[DFT-HSE06] Rb3NbSe3Te (R3m, rhombohedral), neutral Nb-on-Te antisite defect (Nb_Te), 32-atom supercell, elemental reference states: defect formation energy = 7.2 eV
[DFT (LDA)] K3Ag3Sb2 (R-3m), neutral K interstitial, 32-atom cell, from the pure elements (remark: doubtful: it includes the strain energy of another functional's geometry): defect formation energy = 0.2 eV
[SCAN+rVV10] YPtSi2 (P21/m, monoclinic), neutral vacant Si site (Vac_Si) (4-fold site), 32-atom supercell, elemental reference states (remark: doubtful: it includes the strain energy of another functional's geometry): defect formation energy = 2.0 eV
[DFT-HSE06] Y2CS (R-3m), neutral S interstitial, 28-atom cell, from the pure elements (remark: doubtful: it includes the strain energy of another functional's geometry): defect formation energy = 1.3 eV
[DFT-PBEsol] CoPdNi14 (Amm2), neutral Ni vacancy (site 5 of 7), 48-atom cell, from the pure elements: defect formation energy = 1.4 eV
[DFT-PBEsol] Y5SnTe4 (I4/m), neutral Te vacancy, 30-atom cell, from the pure elements: defect formation energy = 3.6 eV
[vdW-DF-cx] YScNb2Ge2 (P4mm), neutral H interstitial, 24-atom cell, from the pure elements (remark: doubtful: it includes the strain energy of another functional's geometry): defect formation energy = -1.0 eV
[r²SCAN+D3(BJ)-ATM] Cu2HgSiSe2Te2 (Fmm2, orthorhombic), neutral vacant Si site (Vac_Si), 32-atom supercell, elemental reference states (remark: doubtful: it includes the strain energy of another functional's geometry): defect formation energy = 2.0 eV
[PET-OMat-S (machine-learned potential)] YPtSi (Pnma), neutral Pt-on-Si antisite, 24-atom cell, from the pure elements: defect formation energy = 0.2 eV
[r²SCAN+SOC] MgZr3Pt2PdIn2 (Cm, monoclinic), neutral Zr self-interstitial (Zr_i), 27-atom supercell, elemental reference states (remark: doubtful: it includes the strain energy of another functional's geometry): defect formation energy = 3.5 eV
[r²SCAN+SOC] Ca2PtAu (Amm2), neutral Pt-on-Au antisite, 24-atom cell, from the pure elements: defect formation energy = -0.1 eV
[DFT-HSE06] Ge5S2Se2Te (Cm, monoclinic), neutral vacant Se site (Vac_Se) (site 2 of 2), 30-atom supercell, elemental reference states (remark: doubtful: it includes the strain energy of another functional's geometry): defect formation energy = 1.8 eV